DFT results

- the gas-phase dissociative electron attachment e⁻ + Zr(vinyl)Cl3 → Zr(vinyl)Cl2 + Cl⁻: B2GP-PLYP-D3(BJ)//ωB97X-D3(BJ) (remark: not checked against measurements) thermodynamic threshold energy at 0 K 1.46 eV
- the gas-phase dissociative ionization e⁻ + AlH2(OSiH3) → AlH2⁺ + SiH3O + 2 e⁻: B2GP-PLYP-D3(BJ)//ωB97X-D3(BJ) (remark: not checked against measurements) thermodynamic threshold energy at 0 K 12.94 eV
- dissociative electron capture by gaseous ZnCl(OSiH3) to give Zn(OSiH3)⁻ and atomic chlorine: r²SCAN-D4//ωB97X-D3(BJ) (remark: not checked against measurements) thermodynamic threshold energy at 0 K 2.37 eV
- dissociative electron ionisation of an isolated YOBr molecule giving neutral YO, Br⁺ and 2 outgoing electrons: CCSD(T)//ωB97X-D3(BJ) (remark: not checked against measurements) thermodynamic threshold energy at 0 K 15.70 eV